| Compound | Space group | Method | Energy of mixing from In2AlBSb4 and In2AlBAs4 in the Pmm2 structure [meV/atom] |
|---|---|---|---|
| In<sub>4</sub>Al<sub>2</sub>B<sub>2</sub>SbAs<sub>7</sub> | Amm2, No. 38 | LDA | -9.004 |